Calculations on TlOH·H2O (Cmc2_1) with rev-vdW-DF2 yield a V/N of 11.7 Å3/atom.
Calculations on scheelite-type potassium perrhenate with the RPA on formation and cohesion (on r2SCAN's orbitals) yield an E_f (RPA) of -1.96 eV per atom. Experimentally, it has a formation enthalpy of -264.02 kcal/mol, or -1.9082 eV/atom (298 K).
With r2SCAN+U, we obtain for scheelite-type barium molybdate a formation enthalpy of -2.67 eV per atom. Experimentally, BaMoO4 (I41/a) has a formation enthalpy of -1548 kJ/mol.
Calculations on Ga8BiAs7 (F-43m) with r2SCAN+rVV10 yield a crystallographic density Dx of 5.70 g/cm^3, a decomposition energy ΔEd (compound minus competing phases) of 37 meV/atom and an energy of cohesion of 3.36 eV per atom.
With DFT (r2SCAN), we obtain for Rb2KAlO3 (C2/m) a magnetic moment per atom of 0.00 μ_B/atom.
With DFT (r2SCAN), we obtain for CoN (F-43m) a crystallographic density Dx of 6.37 g/cm^3, a decomposition energy ΔEd (compound minus competing phases) of 167 meV/atom and a Fermi-level density of states of 0.49 per eV per atom.
With hybrid DFT (HSE06), we obtain for Li3Ni4SbO8 (C2/m) a theoretical direct band gap of 3.39 eV, a crystallographic density Dx of 5.65 g/cm^3 and a decomposition energy ΔEd (compound minus competing phases) of 36 meV/atom.
Calculations on TmMgZn (P-62m) with r2SCAN+rVV10 yield a formation enthalpy of -0.29 eV per atom.
Calculations on the (112) Zr3TiO8 surface (I-42m) with DFT (r2SCAN) yield a surface energy of 1.34 J m-2.
With DFT (r2SCAN), we obtain for La2O3-type uranium sesquinitride a maximum atomic magnetic moment μ_max of 1.25 μB, a magnetization of 0.51 T, an abs((N_↑ − N_↓)/(N_↑ + N_↓)) at EF of 100 % and an energy of the lowest non-ferromagnetic order relative to the ferromagnetic state of 102 meV per magnetic atom.
With PBEsol+DMFT at 600 K with a fixed double counting, we obtain for MnGa3 (Pm-3m) (double counting: fixed, bands: pbesol, kelvin: 600) a magnetic-ion PDOS normalized to the total DOS at the poorer DMFT gap edge (0 when the gap is absent or determined by a wide band) of 0.00 % and a site-averaged persistent magnetic moment μ_Mn in DMFT of 3.26 μB.
Calculations on K3Cu3P2 (R-3m) with r2SCAN+rVV10 yield a magnetic moment per atom of 0.00 μ_B/atom.
With DFT (r2SCAN), we obtain for Hf3FeCo8 (R3m) a formation enthalpy of -0.22 eV per atom.
Calculations on TiFeGe (P-62m) with DFT (r2SCAN) yield a bulk modulus B of 144 GPa.
With diffusion Monte Carlo on cohesion (with LDA's fixed nodes, against r2SCAN), we obtain for KBa4B3N6 (Im-3m) a diffusion Monte Carlo correction to the cohesive energy of -0.14 eV per atom.
Calculations on Ba2Sb2O7 (Imma) with DFT (r2SCAN) yield a high-frequency dielectric constant ε∞ (r2SCAN) of 3.99.
Calculations on FeVTe3 (P21/m) with r2SCAN+rVV10 yield a V/N of 25.9 Å3/atom.
With r2SCAN+U, we obtain for PbNiF6 (R-3) a maximum atomic magnetic moment μ_max of 1.75 μB, a magnetization of 0.00 T and an energy of the lowest non-ferromagnetic order relative to the ferromagnetic state of -3 meV per magnetic atom.
Calculations on half-Heusler ZrNiBi with DFT (r2SCAN) yield a formation enthalpy of -0.37 eV per atom.
Calculations on BaMg3TiN4 (Cm) with AFQMC on the volume (with the RPA's size correction) yield a B0 (AFQMC) of 111.3 GPa, an AFQMC atomic volume of 13.99 Å3/atom and a volume correction ΔV/V from AFQMC of 0.4 %.
With r2SCAN+rVV10, we obtain for NaCuS2 (P2_1/c) a V/N of 19.6 Å3/atom.
With derived from the RPA on the spins' coupling (on r2SCAN+U's orbitals), we obtain for mullite-type Bi2Fe4O9 an absolute RPA energy difference between the ferromagnetic state and the lowest-energy competing magnetic order of 191 meV per magnetic atom.
With DFT (r2SCAN), we obtain for Al2Zr5N3 (R-3m) a shear elastic modulus of 115 GPa and a Young's modulus E of 279 GPa.
Calculations on Mn2In2O7 (Fd-3m) with DFT (r2SCAN) yield a theoretical VBM–CBM gap of 1.35 eV.